Calculated properties

Within r²SCAN, a (011̄1)-oriented surface of Th₃CN₂ (P3̄m1) is found to have a surface energy per unit area of 1.33 J/m^2.

Co₄Zn₃Ge₃ (P3̄m1) was studied in r²SCAN, where its largest local moment equals 0.96 Bohr magnetons, its μ_0M_s equals 0.23 T, its absolute value of the spin polarization at E_F equals 35 % and its energy change from FM to the most stable non-FM ordering equals 6 meV per magnetic atom.

In experiments on GaN (P63mc), the band gap is 3.45 eV (hexagonal). wurtzite GaN (P63mc) was studied in HSE, where its calculated VBM–CBM gap equals 3.20 eV.

Interstitial H in CaHgO2 (R-3m) was studied in the study of a defect (r²SCAN+rVV10, against HSE06's band edges), where its defect formation energy E_f (E_F at midgap, most favorable chemical potentials) equals 1.15 eV.

Within VASP (PBEsol with hybrid band edges), a crystal of CuScO₂ grown at anion share 0.8, copper share 1 and a temperature of 1100 °C, with zinc doping of 10^20.4 per cm³ is found to have a log₁₀(p/cm⁻³) of 17.54, a log₁₀ of the concentration of compensating charges in cm⁻³ of 20.27, a log10 of the solubility limit in cm⁻³ of 20.04 and a dopant supersaturation of 0.112 eV.

the type-B CoSi₂/Si interface with 1/3 ML B in plane 1 and a doping concentration of 2.5 × 10²⁰ cm⁻³ was studied in VASP (PBE), where its Fermi-level depth (in the slab's own bands) equals 0.00 eV, its decimal logarithm of the specific contact resistivity ρ_c on the n-doped semiconductor equals -8.54 Ω cm² and its log10 of the p-type specific contact resistivity equals -9.10 Ω cm².

Within optB86b-vdW, TlSbF₆ (thallium hexafluoroantimonate) (R3̄) is found to have a crystal density of 5.60 g/cc and an energy relative to competing phases of -159 meV/atom.

Interstitial H in BaMg2Al2N4 (Cm) was studied in r²SCAN, against HSE06's band edges, where its depth of the defect's deepest level from the nearer band edge equals 0.69 eV, its depth of the donor charge transition level from the CBM equals 0.69 eV and its acceptor energy level E_A measured from the top of the valence band equals 2.64 eV.

Ni2ZnGe (Fm-3m) was studied in r²SCAN, where its magnetic moment per atom equals 0.00 Bohr magnetons per atom.

P on S's site in ZnAl2S4 (Pmm2) was studied in r²SCAN, against HSE06's band edges, where its depth of the donor charge transition level from the CBM equals 3.06 eV, its dopant acceptor ionisation energy (E_a − E_v) equals 0.65 eV and its depth of the defect's deepest level from the nearer band edge equals 0.65 eV.

WS2: monolayer WS2 with 1 O and 2 H added, and 2 W removed, structure 01cf6c was studied in our DFT code (PBEsol), where its ΔE vs. initial structure equals -1.30 eV.

RhAuAl₂ (Fm3̄m) was studied in r²SCAN, where its crystal density equals 10.11 g/cc, its E_coh equals 4.65 eV per atom and its electronic density of states at the Fermi level N(E_F) equals 0.361 per eV per atom.

Cu4Zn4Sc2S9 (P3m1) was studied in r²SCAN, where its magnetic moment per atom equals 0.00 Bohr magnetons per atom.

SrTaSbO₆ (P312) was studied in GGA-PBE, where its formation energy equals -2.40 eV per atom.

BaAlSiH (P3m1) was studied in r²SCAN, where its magnetic moment per atom equals 0.00 Bohr magnetons per atom.

Within our DFT code (PBEsol), Si: silicon with 1 B added and 3 Si removed, in charge state −1, structure 7b64a4 is found to have a ΔE vs. initial structure of -0.89 eV.

Within r²SCAN+rVV10, TiAl3-type Pd₃In (I4/mmm) is found to have a magnetic moment per atom of 0.00 Bohr magnetons per atom.

GaAs, doped with 10^19.2 cm⁻³ Zn, grown at 800 °C with anion share 0.94 was studied in VASP (PBEsol with hybrid band edges), where its log₁₀(p/cm⁻³) equals 19.17, its log10 of the solubility limit in cm⁻³ equals 20.03 and its dopant supersaturation equals -0.357 eV.

LaNi₄Sb₂ (P4₂/mnm) was studied in a learned potential, on a structure that the potential relaxed and DFT didn't, where its mean atomic volume of the structure optimised with a machine-learned potential and not with DFT equals 16.98 A^3/atom, its E_f (MLIP energy and geometry, not DFT-relaxed) equals -0.483 eV per atom and its MLP-predicted formation energy with respect to competing phases for a structure relaxed by the MLP only, without DFT equals 88 meV/atom.

Sc₃IrGa₃Ge₂ (Pm) was studied in r²SCAN, where its crystal density equals 7.26 g/cc, its energy relative to competing phases equals 65 meV/atom, its E_coh equals 4.73 eV per atom and its electronic density of states at the Fermi level N(E_F) equals 0.27 per eV per atom.

Within r²SCAN, Ti₃ZnC (Pm3̄m) is found to have a magnetic moment per atom of 0.00 Bohr magnetons per atom.

Hᵢ in TlAs₂O₆ (P3̄1m) was studied in the study of a defect (r²SCAN, against HSE06's band edges), where its defect formation energy E_f (E_F at midgap, most favorable chemical potentials) equals -0.07 eV.

SmZnPO (R3̄m) was studied in r²SCAN, where its formation energy equals -2.06 eV per atom.

SnGe₂O₆ (P4₂/mnm) was studied in HSE, where its calculated direct band gap equals 3.29 eV and its calculated band gap in the presence of spin-orbit coupling equals 3.29 eV.